Computed values

| formula | space group | method | result |
|---|---|---|---|
| PdNTe | P21/c | r2SCAN+rVV10 | free-carrier plasma energy without interband screening 2.87 eV; minimum Drude plasma frequency over polarization directions 0.09 eV; lowest bulk plasmon energy 7.65 eV; plasmonic figure of merit −ε′/ε″ at 633 nm 0.63; opaque-surface solar absorptance α_sol 54 %; daylight transmission at 10 nm thickness 54 % |
| Ba2Pt4AuGe3 | P-4m2, #115 | r2SCAN | free-carrier plasma energy without interband screening 4.14 eV; minimum Drude plasma frequency over polarization directions 2.59 eV; lowest bulk plasmon energy 12.17 eV; plasmonic figure of merit −ε′/ε″ at 633 nm 0.07; opaque-surface solar absorptance α_sol 42 %; daylight transmission at 10 nm thickness 31 % |
| LaNi2Au | Pmma | r2SCAN | free-carrier plasma energy without interband screening 3.29 eV; minimum Drude plasma frequency over polarization directions 3.24 eV; lowest bulk plasmon energy 11.57 eV; plasmonic figure of merit −ε′/ε″ at 633 nm 0.09; opaque-surface solar absorptance α_sol 41 %; daylight transmission at 10 nm thickness 24 % |
| Y6SiP2Se3 | C2/m, #12 | r2SCAN | free-carrier plasma energy without interband screening 4.10 eV; minimum Drude plasma frequency over polarization directions 3.71 eV; lowest bulk plasmon energy 16.49 eV; opaque-surface solar absorptance α_sol 63 %; daylight transmission at 10 nm thickness 55 %; spectral extent of optical hyperbolicity 0.00 eV |
| Cu3Zn4Al | C2/m, #12 | r2SCAN | free-carrier plasma energy without interband screening 7.82 eV; minimum Drude plasma frequency over polarization directions 7.61 eV; lowest bulk plasmon energy 14.07 eV; plasmonic figure of merit −ε′/ε″ at 633 nm 0.27; opaque-surface solar absorptance α_sol 27 %; daylight transmission at 10 nm thickness 13 % |
| Mo3Rh5 | Amm2, #38 | r2SCAN | free-carrier plasma energy without interband screening 4.27 eV; minimum Drude plasma frequency over polarization directions 3.60 eV; lowest bulk plasmon energy 10.50 eV; opaque-surface solar absorptance α_sol 32 %; daylight transmission at 10 nm thickness 9 %; spectral extent of optical hyperbolicity 0.00 eV |
| Sc4SnSbO | Cmcm | r2SCAN | free-carrier plasma energy without interband screening 2.51 eV; minimum Drude plasma frequency over polarization directions 2.11 eV; lowest bulk plasmon energy 15.53 eV; opaque-surface solar absorptance α_sol 55 %; daylight transmission at 10 nm thickness 34 %; spectral extent of optical hyperbolicity 0.00 eV |
| FePdPt2 | P4/mmm | r2SCAN | free-carrier plasma energy without interband screening 7.03 eV; minimum Drude plasma frequency over polarization directions 4.80 eV; plasmonic figure of merit −ε′/ε″ at 633 nm 0.63; opaque-surface solar absorptance α_sol 28 %; daylight transmission at 10 nm thickness 17 %; spectral extent of optical hyperbolicity 0.00 eV |
| YZrGa | I4/mmm, #139 | r2SCAN | free-carrier plasma energy without interband screening 3.10 eV; minimum Drude plasma frequency over polarization directions 2.39 eV; lowest bulk plasmon energy 14.15 eV; plasmonic figure of merit −ε′/ε″ at 633 nm 0.47; opaque-surface solar absorptance α_sol 43 %; daylight transmission at 10 nm thickness 42 % |
| CaYIr4Ge4 | P4/mmm, #123 | r2SCAN | free-carrier plasma energy without interband screening 4.27 eV; minimum Drude plasma frequency over polarization directions 3.68 eV; lowest bulk plasmon energy 16.28 eV; opaque-surface solar absorptance α_sol 49 %; daylight transmission at 10 nm thickness 33 %; spectral extent of optical hyperbolicity 0.00 eV |
| TiV2W5 | I4/mmm, #139 | r2SCAN | free-carrier plasma energy without interband screening 7.05 eV; plasmonic figure of merit −ε′/ε″ at 633 nm 0.05; opaque-surface solar absorptance α_sol 35 %; daylight transmission at 10 nm thickness 18 %; spectral extent of optical hyperbolicity 0.00 eV; average interband contribution to Im(ε) in the 800–2500 nm range 28 |
| Y3CuAu2Cd2In | Amm2, #38 | r2SCAN | free-carrier plasma energy without interband screening 3.97 eV; minimum Drude plasma frequency over polarization directions 2.99 eV; lowest bulk plasmon energy 11.66 eV; plasmonic figure of merit −ε′/ε″ at 633 nm 0.27; opaque-surface solar absorptance α_sol 40 %; daylight transmission at 10 nm thickness 28 % |